Computed values

GaAg₃Au₁₂ (space group P4/mmm), neutral antisite Au on the Ag sublattice (site 1 of 2), 32-atom cell, chemical potentials of the pure elements by r²SCAN → defect formation energy 0.24 eV